Simulation summary

[r²SCAN+rVV10 on r²SCAN geometries] bare Pt(111), one impact of a neutral 4 eV Xe atom, incident at 45° from the normal, on a line that passes 0.70 Å from Pt at the top and 1.57 Å from Pt at the top, slab at 0 K, at the moment of the greatest force on the projectile (remark: not checked against measurements; one trajectory, not a mean): potential energy U, with U = 0 for the slab at rest and the projectile infinitely far away = 1.52 eV
[PBEsol on r²SCAN geometries] bare silicon (100) with p(2×2) dimer buckling, one impact of a neutral 50 eV Ar atom, incident along the normal, aimed at a point 0.1 Å from the middle of the widest gap between the top atoms, on a line that passes 2.00 Å from Si 1.4 Å below the top and 0.10 Å from Si 2.7 Å below the top, slab at 0 K, at the moment of the greatest force on the projectile (remark: not checked against measurements; one trajectory, not a mean): potential energy U, with U = 0 for the slab at rest and the projectile infinitely far away = 23.04 eV
[RPBE on r²SCAN geometries] bare W(100), one impact of a neutral 15 eV He atom, incident along the normal, on a line that passes 0.70 Å from W at the top and 1.57 Å from W 1.5 Å below the top, slab at 0 K, at the moment of the greatest force on the projectile (remark: not checked against measurements; one trajectory, not a mean): potential energy U, with U = 0 for the slab at rest and the projectile infinitely far away = 10.42 eV